Calculated properties

Crystal	Space group	System	Functional	Remark	Result
LiNbO$_{3}$	R3c, #161	LiNbO3-type structure, in tension along [10-11], other stresses relaxed	r²SCAN	the structure may change to another form before the highest stress; past the first instability in r2SCAN	d$_{min}$(Li–O) at peak stress (neighbor pairs of the unstrained lattice) 2.02 angstrom; maximum Li–O bond length at peak stress (bonds as defined in the unstrained crystal) 3.34 angstrom; d$_{min}$(Nb–O) at peak stress (neighbor pairs of the unstrained lattice) 1.81 angstrom; maximum Nb–O bond length at peak stress (bonds as defined in the unstrained crystal) 2.59 angstrom
LiO$_{3}$Ta	R3c, #161	LiNbO3-type structure, in shear on (0001) along [-1100], other stresses relaxed	r²SCAN	past the first instability in r2SCAN	d$_{min}$(Li–O) at peak stress (neighbor pairs of the unstrained lattice) 1.97 angstrom; maximum Li–O bond length at peak stress (bonds as defined in the unstrained crystal) 2.60 angstrom; d$_{min}$(Ta–O) at peak stress (neighbor pairs of the unstrained lattice) 1.85 angstrom; maximum Ta–O bond length at peak stress (bonds as defined in the unstrained crystal) 2.42 angstrom